Simulation summary

According to rSCAN, ordered InScSe1.5Te1.5 (space group Imm2, orthorhombic) has a density of states within about 0.4 eV of the Fermi level of 0.268 states/eV per atom.

At the r2SCAN meta-GGA level, Si4C3Sn (space group Pm, monoclinic) shows a density of states within about 0.4 eV of the Fermi level of 0.225 states/eV per atom.

At the BLYP level, a neutral N interstitial in AlB2-type NbB2 (space group P6/mmm) (24-atom cell) shows a density of states within about 0.4 eV of the Fermi level of 0.326 states/eV per atom.

At the DFT (PBE) level, Mn incorporated on the Ni sublattice in CoNiSi4 (space group R-3m, rhombohedral) (1 in 4) shows a density of states within about 0.4 eV of the Fermi level of 0.342 states/eV per atom.

At the DFT (PBE) level, Mg incorporated on the Sn sublattice in ordered Si0.5Ge0.25Sn0.25 (space group P3m1, trigonal) (11.1% Mg) shows a density of states within about 0.4 eV of the Fermi level of 0.129 states/eV per atom.

At the LAK level, RbCd2Hg2As3 (space group P-4m2) shows a density of states within about 0.4 eV of the Fermi level of 0.287 states/eV per atom.

At the DFT (PBE) level, SbAs2P (space group Pm) shows a density of states within about 0.4 eV of the Fermi level of 0.207 states/eV per atom.

According to DFT-LDA, a neutral S vacancy defect (site 1 of 2) in Pt3S2Se4 (space group P3m1, trigonal) (36-atom cell) has a density of states within about 0.4 eV of the Fermi level of 0.267 states/eV per atom.

At the DFT (PBEsol) level, neutral interstitial H in fcc K (27-atom cell) shows a density of states within about 0.4 eV of the Fermi level of 0.720 states/eV per atom.

At the DFT (PBE) level, neutral interstitial O in hexagonal WC (36-atom cell) (remark: doubtful: the average over energy may be far from the value at the Fermi level itself, and can even change the other way) shows a density of states within about 0.4 eV of the Fermi level of 0.162 states/eV per atom.

At the DFT (PBEsol) level, a NiAs-type CrTe(11-20) slab (space group P63/mmc, hexagonal) (8.2 Å film) shows a density of states within about 0.4 eV of the Fermi level of 0.466 states/eV per atom, a spin polarisation near the Fermi level of 75.43 % and a largest spin moment on one atom of 4.202 μB.

According to r2SCAN meta-GGA, the (11-20) surface of ThHg2 (space group P63/mmc) (9.7 Å film) has a density of states within about 0.4 eV of the Fermi level of 0.899 states/eV per atom.